TaCsCl$_6$ (R-3) was studied in r2SCAN+rVV10, where its formation energy from the elements equals -1.92 eV atom⁻¹. When TaCsCl6 (phase not stated) is measured, the formation enthalpy is -1410 kJ/mol (single crystal, 298 K).